DFT results

compound	space group	case	method	remark	result
Sc4AlN3	P6_3/mmc, no. 194	-	r2SCAN	-	average DOS within approximately ±0.4 eV of the Fermi level 0.235 states/eV per atom
wurtzite indium monophosphide	-	Mn-for-In substitution (Mn_In), 1/18 substitution	r2SCAN+rVV10	-	total spin moment ms of the cell 4 Bohr magnetons; maximum site-projected spin moment 3.970 Bohr magnetons
NaCl-type thorium(IV) carbide	-	(001) face, 13.2 Å thick film	r2SCAN	-	workfunction 2.81 eV
NaTl2BiI6	R3, no. 146	-	HSE06	-	theoretical largest spacing between adjacent energy levels near the Fermi level 3.074 eV; theoretical energy gap between occupied and unoccupied states 3.074 eV
K2HfPoO6	Fm-3m, no. 225	neutral K vacancy defect (Vac_K), periodic cell with 30 atoms	HSE06	-	theoretical largest spacing between adjacent energy levels near the Fermi level 2.643 eV; theoretical energy gap between occupied and unoccupied states 0.000 eV
SnGeN2	Ima2	Sb substituting for Sn, 1 in 8	PBEsol	-	lattice constant a 5.619 angstrom; b-axis length 7.681 angstrom; lattice constant c 5.086 angstrom; mean distance between the dopant and its 3 nearest neighbours 2.213 angstrom; volumetric strain based on volume per atom -0.479 %
Rb2KVOF5	I4mm	-	r2SCAN	-	theoretical largest spacing between adjacent energy levels near the Fermi level 2.814 eV; theoretical energy gap between occupied and unoccupied states 1.689 eV
NbMo3SSe7	P3m1, no. 156	neutral Mo vacancy defect (Vac_Mo) (site 2 of 3), 36-atom host supercell, chemical potentials taken from the elemental phases	N12	doubtful: it includes the strain energy of another functional's geometry	E_f 5.61 eV
Nb3S4	P-3m1, no. 164	Sb-for-Nb substitution (Sb_Nb) (site 1 of 2), 1/12 substitution	HSE06+D3(BJ)	-	average DOS within approximately ±0.4 eV of the Fermi level 0.232 states/eV per atom
InGa3P2As2	P3m1	-	r2SCAN	-	lattice constant a 3.997 angstrom; lattice constant c 13.21 angstrom
Pt2Pd3Cu	P4/mmm, no. 123	(110) face, 5.8 Å thick film	PBEsol	-	workfunction 5.34 eV
Mg2Zn5STe6	R3m, no. 160	neutral Te vacancy defect (Vac_Te) (site 2 of 6), 42-atom host supercell, chemical potentials taken from the elemental phases	LDA	doubtful: it includes the strain energy of another functional's geometry	E_f 2.79 eV